Simulation summary

| Compound | Case | Functional | d(Cu–O) for the bond broken by the reaction [Å] | Cu-O Mayer bond order (bond broken by the reaction) | d(B–H) for the bond broken by the reaction [Å] | B-H Mayer bond order (bond broken by the reaction) | Copper–hydrogen distance for the bond that the reaction forms [Å] | Cu-H Mayer bond order (bond formed by the reaction) |
|---|---|---|---|---|---|---|---|---|
| reactant complex of the gas-phase ligand exchange Cu(hfac)(cod) + BH3 → CuH(cod) + BH2OC(CF3)(CHC(CF3)(O)) | singlet; cod: 1,5-cyclooctadiene, hfac: hexafluoroacetylacetonate | ωB97X-D3(BJ) | 2.04 | 0.55 | 1.22 | 0.91 | 2.68 | 0.03 |